Computed values

## wurtzite-derived BeSiN$_2$, temperature: 300, bands: hse06, carriers: holes, doping: 19
derived from HSE06 and from r2SCAN's bands fitted to HSE06's (with spin-orbit coupling) results
calculated band-gap energy (incl. SOC): 6.50 eV

## Sr$_3$LaBi$_3$ [P2$_1$3, #198], temperature: 600, carriers: electrons, doping: 19
r2SCAN's bands with HSE06's correction to the gap (with spin-orbit coupling) results
calculated band-gap energy (incl. SOC): 0.66 eV

## LiTaN$_2$ [R$\bar{3}$m, #166], temperature: 300, carriers: holes, doping: 19
r2SCAN's bands with HSE06's correction to the gap (with spin-orbit coupling) results
calculated band-gap energy (incl. SOC): 2.08 eV

## Ba$_2$GeAs$_2$P$_2$ [I2$_1$2$_1$2$_1$, #24], temperature: 600, carriers: electrons, doping: 19
r2SCAN's bands with HSE06's correction to the gap (with spin-orbit coupling) results
calculated band-gap energy (incl. SOC): 1.22 eV

## PbBi$_2$Si$_3$O$_9$(TeO$_3$) [P2$_1$3, #198]
DFT-HSE06 results
calculated band-gap energy (incl. SOC): 4.48 eV

## ordered K$_{0.875}$Na$_{0.125}$NbO$_2$F$_2$ [P1, #1]
r2SCANh results
calculated band-gap energy (incl. SOC): 4.25 eV
density ρ: 3.64 g/cm^3
E$_{compound}$ − E$_{competing}$ phases: 0 meV per atom

## Cs$_8$TlPb$_6$BiO$_{12}$ [R3, #146]
DFT-HSE06 results
calculated band-gap energy (incl. SOC): 1.64 eV
density ρ: 6.16 g/cm^3
E$_{compound}$ − E$_{competing}$ phases: 11 meV per atom

## Rb$_4$LiSn$_8$TeBr$_3$Cl$_{16}$ [P1, #1]
HSEsol results
calculated band-gap energy (incl. SOC): 2.95 eV
density ρ: 3.68 g/cm^3
E$_{compound}$ − E$_{competing}$ phases: 33 meV per atom

## Ag$_7$HgZrNb$_7$O$_{24}$ [R3, #146]
r2SCANh results
calculated band-gap energy (incl. SOC): 3.04 eV
density ρ: 7.02 g/cm^3
E$_{compound}$ − E$_{competing}$ phases: 25 meV per atom

## Rb$_2$Te$_2$ [Pbam, #55], gap: HSE06, wavelength: 589, thickness: 500
HSE06 (with r2SCAN's spin-orbit coupling added) results
calculated band-gap energy (incl. SOC): 0.88 eV
calculated E$_g$^dir − E$_g$ (with SOC): 0.09 eV

## Pb4Zr3TiO12 [Pm]
r2SCANh results
calculated band-gap energy (incl. SOC): 3.69 eV
density ρ: 7.90 g/cm^3
E$_{compound}$ − E$_{competing}$ phases: 35 meV per atom

## ordered BaHf$_{0.125}$Ti$_{0.875}$O$_3$ [I4mm, #107]
DFT-HSE06 results
calculated band-gap energy (incl. SOC): 3.34 eV